Simulation summary

V3MoO6 in R3, start: HSE06
functional: spin-polarised G0W0 from HSE06 (with PBEsol+U's spin-orbit coupling added)
G0W0(HSE06) quasiparticle gap including SOC: 2.04 eV
conduction band edge spin splitting (HSE06+G0W0 with SOC): 0.00 eV
offset of the lowest unoccupied d level above the conduction band edge from HSE06-based G₀W₀ including spin-orbit coupling: 0.00 eV

ScV2O6 in Cm, start: HSE06
functional: spin-polarised G0W0 from HSE06 (with r2SCAN+U's spin-orbit coupling added)
G0W0(HSE06) quasiparticle gap including SOC: 2.27 eV
conduction band edge spin splitting (HSE06+G0W0 with SOC): 0.00 eV
offset of the lowest unoccupied d level above the conduction band edge from HSE06-based G₀W₀ including spin-orbit coupling: 0.00 eV

FeGa2O4 in Imma, start: HSE06
functional: spin-polarised G0W0 from HSE06 (with r2SCAN+U's spin-orbit coupling added)
G0W0(HSE06) quasiparticle gap including SOC: 1.74 eV
conduction band edge spin splitting (HSE06+G0W0 with SOC): 0.00 eV
offset of the lowest unoccupied d level above the conduction band edge from HSE06-based G₀W₀ including spin-orbit coupling: 2.92 eV